Calculated properties

compound & symmetry & theory & formation energy [eV/atom] & experimental value \\
\hline
rhombohedral Se$_{2}$Sn & R-3m, no. 166 & r2SCAN+D3(BJ) & -0.4 & Se2Sn (P-3m1): formation enthalpy = -124.7 kJ/mol (298 K) \\